DFT results

1. (101)-oriented alpha-cristobalite SiO₂ with a silanol number of 4.9 OH/nm2 (all single silanols), reaction O-AlMeCl* + NH3 → O-AlMe(NH2)* + HCl (co-reactant's ligand exchange; following O-H* + AlMe2Cl → O-AlMeCl* + CH4; the grafted Al is bonded to one O and one OH of the surface), 1.63 nm² surface cell: HSE06-D3(BJ)//r2SCAN+rVV10 with a ωB97M-V cluster correction (remark: not checked against measurements; includes a rearrangement of the surface) adsorption energy E_ads of the reactant (negative = exothermic) -1.24 eV